First-principles data

GeSi3O8 (space group C2/m)
functional: rigid-ion Morse (force field)
volume per atom: 9 A^3/atom

KI (space group Fm-3m, no. 225)
functional: r2SCAN+D3(BJ)
directionally averaged hole effective mass (harmonic mean): 1.054 m_e

In2NP (space group P3m1, no. 156), shear strain of +0.75% between the [11-20] and [0001] directions
functional: DFT-PBEsol
DOS within ~0.2 eV of EF: 0.127 states/eV per atom
elastic strain energy: 0.096 meV per atom
shear stress: 0.200 GPa

TaMoCuAl5 (space group P4/mmm, no. 123), (001) in-plane biaxial strain of -2%
functional: DFT-PBEsol
volume per atom: 14 A^3/atom

PbAl2TiO6 (space group I-42m, no. 121)
functional: DFT-PBE
volume per atom: 10 A^3/atom

MnBr2 (space group C2/m, no. 12)
functional: DFT (LDA)
maximum spin magnetic moment on a single atom: 4.481 Bohr magnetons
expt.: MnBr2 (trigonal, P-3m1): ordered moment 5 μB (for Mn, 1.35 K)

TlI, nanosheet, in-plane strain: +0.5%, biaxial
functional: DFT (LDA)
directionally averaged hole effective mass (harmonic mean): 0.258 m_e
elastic strain energy: 0.331 meV per atom
mean normal membrane stress (tension positive): 0.185 N/m

SnSi2O6 (space group C2, no. 5)
functional: DFT-r2SCAN
conduction-band effective mass: 0.58 m_e